| Compound | Space group | Case | Functional | Remark | Result |
|---|---|---|---|---|---|
| NbSi₂ | P6₂22 | phosphorus interstitial | RPBE + defect scattering theory | not checked against measurements | direction-averaged residual resistivity per atomic percent in the dilute limit 63.1 μΩ cm per at.% |
| AlMo₃ | Pm3̄n | molybdenum-on-aluminum antisite | LAK + defect scattering theory | not checked against measurements | dilute-limit defect resistivity per at.% 38.5 μΩ cm per at.% |
| Al₃Ru₂ | I4/mmm | off-center N on the Al site, 2a sublattice of Al | RPBE + defect scattering theory | not checked against measurements; it's magnetic in only some functionals | direction-averaged residual resistivity per atomic percent in the dilute limit 66.9 μΩ cm per at.% |
| Al₃Zr₄ | P6/mmm | off-center C on the Zr site, 2e sublattice of Zr | r2SCAN + defect scattering theory | not checked against measurements; a host atom left its site as it relaxed | direction-averaged residual resistivity per atomic percent in the dilute limit 47.9 μΩ cm per at.%; a-axis residual resistivity per atomic percent in the dilute limit 60.6 μΩ cm per at.%; residual resistivity increase per at.% of defects along [001], dilute limit 22.4 μΩ cm per at.% |
| VSi₂ | P6₂22 | off-center P on the V site | r2SCAN + defect scattering theory | not checked against measurements; only the initial slope, as a whole at.% may add far less | direction-averaged residual resistivity per atomic percent in the dilute limit 72.4 μΩ cm per at.%; a-axis residual resistivity per atomic percent in the dilute limit 92.2 μΩ cm per at.%; residual resistivity increase per at.% of defects along [001], dilute limit 32.9 μΩ cm per at.% |
| CoSi₂ | Fm3̄m | substitutional iron on the silicon site | r2SCAN + defect scattering theory | not checked against measurements | dilute-limit defect resistivity per at.% 17.4 μΩ cm per at.% |
| AlCu | C2/m | substitutional titanium on the copper site, Cu(4i) site with d_NN = 2.49 Å (to Al), cell angle β = 125° | LAK + defect scattering theory | not checked against measurements | direction-averaged residual resistivity per atomic percent in the dilute limit 40.0 μΩ cm per at.% |
| NiAl | Pm-3m | Mo on Ni's site | r2SCAN + defect scattering theory | not checked against measurements | dilute-limit defect resistivity per at.% 12.7 μΩ cm per at.% |
| Al₃Ni₅ | Cmmm | chlorine interstitial, in the setting with a < b | r2SCAN + defect scattering theory | not checked against measurements; a host atom left its site as it relaxed | direction-averaged residual resistivity per atomic percent in the dilute limit 36.6 μΩ cm per at.%; a-axis residual resistivity per atomic percent in the dilute limit 30.9 μΩ cm per at.%; b-axis residual resistivity per atomic percent in the dilute limit 50.3 μΩ cm per at.%; residual resistivity increase per at.% of defects along [001], dilute limit 28.7 μΩ cm per at.% |
| ZrSi₂ | Cmcm | silicon self-interstitial | LAK + defect scattering theory | not checked against measurements; another form has nearly the same energy | direction-averaged residual resistivity per atomic percent in the dilute limit 50.3 μΩ cm per at.% |
| Ru₂Si | Pnma | substitutional oxygen on the silicon site | RPBE + defect scattering theory | not checked against measurements | direction-averaged residual resistivity per atomic percent in the dilute limit 28.9 μΩ cm per at.% |
| CoSi | P2₁3 | substitutional phosphorus on the silicon site | LAK + defect scattering theory | not checked against measurements; only the initial slope, as a whole at.% may add far less; may not be converged with the cell's size | dilute-limit defect resistivity per at.% 56.5 μΩ cm per at.% |
| NbAl₃ | I4/mmm | substitutional tungsten on the niobium site, D0₂₂ phase | RPBE + defect scattering theory | not checked against measurements; only the initial slope, as a whole at.% may add far less; may not be converged with the cell's size; spin-orbit coupling would change it | direction-averaged residual resistivity per atomic percent in the dilute limit 19.8 μΩ cm per at.% |
| RuAl | Pm-3m | Hf on Al's site | r2SCAN + defect scattering theory | not checked against measurements | dilute-limit defect resistivity per at.% 3.62 μΩ cm per at.% |
| CaAl₄ | I4/mmm | carbon interstitial | PBEsol + defect scattering theory | not checked against measurements; may depend on the cell's size | direction-averaged residual resistivity per atomic percent in the dilute limit 48.6 μΩ cm per at.% |
| Al | Fm3̄m | substitutional iron atom | PBEsol + defect scattering theory | it's magnetic in only some functionals | dilute-limit defect resistivity per at.% 5.25 μΩ cm per at.% |